Simulation summary

formula, space group, method, net spin moment [μ_B/atom]
Ba9In3O2, P-3m1, r2SCAN meta-GGA, 0.16
monoclinic Ba2VSe4, "P21/m, no. 11", r²SCAN+rVV10, 0.14